Computed values

SevenNet-l3i5 (machine-learned potential) predicts that Bi2Sr2CdCu2O8 in No. 139 (remark: doubtful: it includes the strain energy of another functional's geometry) has a formation energy of -1.37 eV/atom.
PET-OMAD-S (machine-learned potential) gives Ag2PdH4 in No. 139 a volume of 10.0 Å³/atom.